Simulation summary

Compound, System, Method, Remark, Result
gas-phase dissociation GaMe2(NHtBu) → GaMe(NHtBu) + CH3, -, B2GP-PLYP-D3(BJ)//ωB97X-D3(BJ), not checked against measurements, bond dissociation energy at 0 K 3.19 eV
added Mo atom in a-GeSe2, mean over the most stable site of each cell, DD-PBE0 on r²SCAN geometries, not checked against measurements; a learned potential made the glass; the guest binds to a flaw of the glass in some cells; inside a band, transition level above valence band (+3/+2) -0.30 eV